Calculated properties

DFT-LDA run on orthorhombic KRb3BrCl3F4 (Amm2, #38) (remark: doubtful: it includes the strain energy of another functional's geometry) finished: energy of mixing from KRb3Cl4F4 and KRb3Br4F4 in the Amm2 structure = 2.846 meV/atom